First-principles data

crystal  symmetry  method  spectral reflectance R(λ) at 450 nm [%]  spectral reflectance R(λ) at 550 nm [%]  spectral reflectance R(λ) at 633 nm [%]  spectral reflectance R(λ) at 650 nm [%]
Pt₆InGa  P4/mmm, no. 123  r2SCAN  63  65  62  61
BaSr₂Pd  Cmcm, no. 63  r2SCAN+rVV10  44  53  58  58
Hf3Mo2Ag  P4/mmm  r2SCAN  45  40  52  54
Mg₈Ir₂Pt  Immm, no. 71  r2SCAN  55  60  64  65
Zr₂Co₂Ga  Immm, no. 71  r2SCAN  54  52  55  56
Ba₂Zn₃Ga₄Ge  P4̄m2, no. 115  r2SCAN  56  54  57  56
La5Ga4Al  P4/mmm  r2SCAN  63  63  58  59
ScZr₂Ge₂  P4/mbm, no. 127  r2SCAN  46  49  47  47
Hf₂Al₃Ge₃  P4̄m2, no. 115  r2SCAN  59  58  57  57
TiV₅C₆  C2/m, no. 12  r2SCAN  51  54  47  46
Au₃GaBi₂  Imm2, no. 44  r2SCAN  72  72  75  75
Rh₄Cu₁₅Au  P4/mmm, no. 123  r2SCAN  59  63  64  65
Sc₂PS  R3̄m, no. 166  r2SCAN  31  25  20  19
Ca₅LaTl₆  Cmmm, no. 65  r2SCAN  59  57  65  66
CaAgSi  Imm2, no. 44  r2SCAN  51  46  42  42
Hf₂IrCu  P2₁/m, no. 11  r2SCAN  47  50  53  54
CaLa3Ru  Pmmm  r2SCAN  50  52  53  52
La₆SiAs₂Se₃  C2/m, no. 12  r2SCAN+rVV10  30  27  23  24
Mg₂MoPd₉  P4/mmm, no. 123  r2SCAN  62  62  65  66
HfNbMn₄  F4̄3m, no. 216  r2SCAN  52  54  56  57
Sr₈Al  I4/mmm, no. 139  r2SCAN  53  61  64  64
Ca₄RhIn  C2/c, no. 15  r2SCAN  47  55  61  62
ZrCu2Zn3  P63/mmc  r2SCAN  43  54  61  61
rhombohedral Gd₂Fe₁₇  R3̄m, no. 166  r2SCAN  52  53  55  55